Q: What does r2SCAN give for Cu₅Zn (Cmmm, no. 65)?
A: The color coordinate L* is 88, the a* is 6, the b* is 12 and the chroma C* is 14.